Simulation summary

Within DD-PBE0, an O vacancy in amorphous InGaZnO4 of low density (5.53 g/cm³) (168-atom sample no. 8) (remark: a learned potential made the glass; not checked against measurements) is found to have a depth of the thermodynamic transition level ε(+2/0) below the CBM, using the most stable site for each charge of 0.60 eV. a pair of neutral Cl and Xe atoms in vacuum (lowest electronic state found, relative to the separate atoms) was studied in scalar-relativistic r2SCAN (remark: not checked against measurements), where its pair interaction energy at an interatomic distance of 0.6 Å equals 968.7 eV, its pair interaction energy at an interatomic distance of 0.7 Å equals 585.9 eV, its pair interaction energy at an interatomic distance of 0.8 Å equals 376.9 eV, its pair interaction energy at an interatomic distance of 0.9 Å equals 254.8 eV, its pair interaction energy at an interatomic distance of 1 Å equals 175.6 eV and its pair interaction energy at an interatomic distance of 1.1 Å equals 122.1 eV. Within r2SCAN, Ta at the Σ11 (113)[11̄0] STGB in fcc Cu (substituting for Cu, 3.14 solute atoms per nm²) is found to have a nearest-neighbor Ta-Cu distance (shortest) of 2.56 Å, a Bader charge of the Ta solute of 1.19 e and an expansion normal to the boundary relative to the clean boundary of 0.15 Å. A C atom (in C12H10Mo; bonded to H and 2 C, and to Ru of the surface) of reacted Mo(C6H6)2 (split into C12H10Mo (on Ru) and 2 × H (on Ru)) on clean (0001) surface of ruthenium (coverage 0.99 per nm²) was studied in RPBE ΔSCF on r2SCAN+rVV10 geometries (remark: its lab check passed, but had no case like this; other products may be lower), where its C 1s core-level binding energy (CLBE, Fermi-level reference, aligned to one measured peak) equals 284.34 eV. Within HSE06 on r2SCAN geometries, the recoil ejection of H from the surface of H-Si(100)(2×1) with one Si-H bond on each dimer atom (kick along the outward normal to the H atom, which has 1 H-Si bond to the surface and is outermost, 1.18 nm² cell at 0 K) (remark: the same calculation in r2SCAN missed its lab check on differences between elements' cohesive energies) is found to have a rigid dissociation energy for loss of neutral H (no atoms relaxed) of 3.49 eV. the gas-phase dissociative ionization e⁻ + InMe2(OH2) → InMe(OH2) + CH3⁺ + 2 e⁻ was studied in PBE0-D3(BJ)//ωB97X-D3(BJ) (remark: not checked against measurements), where its thermochemical threshold E_th(0 K) equals 11.16 eV. A C atom (in C4F4; bonded to 2 F and C) of reacted hexafluorobutadiene (split into 2 × F (on Al) and C4F4 (on Al and Ni)) on clean NiAl(110) (coverage 1.08 per nm²) was studied in r2SCAN ΔSCF on r2SCAN+rVV10 geometries (remark: its lab check passed, but had no case like this; other products may be lower), where its C 1s core-level binding energy (CLBE, Fermi-level reference, aligned to one measured peak) equals 287.99 eV. polar orthorhombic ZrO₂ (space group 29) with a cation-site Ti fraction of 6.25% ((001) film at +1% biaxial strain, one quasi-random Zr30Ti2O64 cell, uniform polarization reversal with oxygen crossing the cation planes, through Pbcm) was studied in PBEsol (remark: not checked against measurements), where its energy barrier for polarization reversal equals 131.5 meV per formula unit, its end-point energy difference of the switching path (final minus initial) at fixed dopant arrangement equals 0.2 meV per formula unit and its P_sp (half the switching charge along c) equals 70.9 μC/cm2. the gas-phase dissociation TiF2(OH) → TiF(OH) + F was studied in r2SCAN-D4//ωB97X-D3(BJ) (remark: not checked against measurements), where its bond cleavage energy at 0 K equals 6.47 eV. Within PBE0-D3(BJ), gaseous MgCp(NHMe) is found to have a dipole moment of the molecule, μ of 0.89 D, a HOMO eigenvalue of -5.38 eV, a calculated HOMO/LUMO gap, ΔE_H-L of 4.88 eV, a zero-point vibrational energy of 358.9 kJ/mol, a standard molar entropy S°_m(298 K) of 396 J/(mol K) and a calculated harmonic wavenumber of the strongest IR absorption band of 804 cm^-1. Within PBEsol, ferroelectric orthorhombic (Pca2_1) Hf₀.₅Zr₀.₅O₂ with 3.12% uncompensated oxygen vacancies (per O site) ((111) film at -2% biaxial strain, one quasi-random Hf16Zr16O62 cell, single domain, axis 1 the long one and 3 along the polarization as counted from fluorite) (remark: not checked against measurements) is found to have an elastic stiffness coefficient c44 (Voigt notation) of 89 GPa, an elastic stiffness coefficient c55 (Voigt notation) of 98 GPa and an elastic stiffness coefficient c66 (Voigt notation) of 136 GPa. Within optB88-vdW//rev-vdW-DF2, MoOCl* on Si-terminated Mo₃Si(110) (remark: the same calculation in rev-vdW-DF2 missed its lab check on binding energies) is found to have a harmonic-oscillator adsorption free energy at 10 Pa, 200 °C of -3.64 eV, a harmonic-oscillator adsorption free energy at 10 Pa, 300 °C of -3.35 eV and a harmonic-oscillator adsorption free energy at 10 Pa, 400 °C of -3.07 eV.